DFT results

crystal & space group & case & functional & remark & mean outward relaxation of the nearest neighbours around the defect [Å] & max. displacement of host atoms [Å] \\
\hline
Ge2BiGaTe5 & R3m & neutral Ge-on-Bi antisite, 36-atom cell & r2SCAN+rVV10 & - & -0.080 & 0.192 \\
InAl3B2P6 & P3m1 & neutral boron monovacancy (site 1 of 2), 36 atoms per supercell & DFT (r2SCAN) & - & 0.333 & 0.470 \\
NaBaTa2O6 & Cmmm & neutral oxygen monovacancy (site 2 of 2), 30 atoms per supercell & DFT (r2SCAN) & - & -0.012 & 0.132 \\
TiRu3O8 & P2/m & neutral O vacancy (site 2 of 4), 48-atom cell & DFT (r2SCAN) & - & 0.255 & 0.313 \\
Ni3Au3InSn5 & P3m1 & neutral nickel monovacancy (site 1 of 3), 36 atoms per supercell & DFT (r2SCAN) & - & -0.027 & 0.058 \\
ScPt2Zn & I4/mmm & neutral zinc antisite on the scandium site, 32 atoms per supercell & DFT (r2SCAN) & - & -0.041 & 0.051 \\
CuRhSiS4 & Imma & neutral rhodium monovacancy, 56 atoms per supercell & DFT (r2SCAN) & - & 0.051 & 0.088 \\
Rh3CuAl4 & Pmmm & neutral rhodium antisite on the aluminum site (next to 8 Rh), 32 atoms per supercell & DFT (r2SCAN) & - & 0.070 & 0.089 \\
Sr2RuAlO6 & Fm-3m & neutral aluminum monovacancy, 40 atoms per supercell & DFT (r2SCAN) & not the ground state; doubtful & 0.107 & 0.107 \\
Au8Ge & I4/mmm & neutral germanium antisite on the gold site (next to 11 Au and 1 Ge), 27 atoms per supercell & DFT (r2SCAN) & - & -0.007 & 0.182 \\
Cs2GeI4 & I4/mmm & neutral iodine monovacancy (next to 2 Ge), 35 atoms per supercell & DFT (r2SCAN) & - & -0.012 & 0.192 \\
Zr2O & P-31m & neutral O vacancy (site 1 of 2), 27-atom cell & DFT (r2SCAN) & - & 0.036 & 0.050 \\
NaYIn2I6 & R3 & neutral iodine monovacancy (site 1 of 2), 30 atoms per supercell & DFT (PBEsol) & - & -0.448 & 1.283 \\
In7PAs4Sb2 & R3m & neutral arsenic antisite on the indium site (site 3 of 7), 42 atoms per supercell & DFT (r2SCAN) & - & -0.014 & 0.084 \\
TiRh4Al3 & P4/mmm & neutral aluminum monovacancy (site 3 of 3), 32 atoms per supercell & DFT (r2SCAN) & - & 0.028 & 0.065 \\
RuIr2NiAl4 & P4mm & neutral iridium monovacancy (8-fold site), 32 atoms per supercell & DFT (r2SCAN) & - & -0.034 & 0.051 \\